{"compound": "α-cristobalite SiO2(101) with 4.9 single silanols per nm²", "system": "band of the O-H stretch of weakly hydrogen-bonded OH bonded to Hf and Si (one mode per cell) at the reacting site after the step Hf-O-H* + TiCl4 → Hf-O-TiCl3* + HCl (earlier: HfCl4 binds at O-H and loses Cl as HCl, then H2O replaces the grafted group's Cl with OH, releasing HCl (three times)), 1.6 nm² cell", "method": "rev-vdW-DF2", "remark": "not checked against measurements; the product may have lower forms", "out-of-plane IR intensity per cell [km/mol]": 2.6}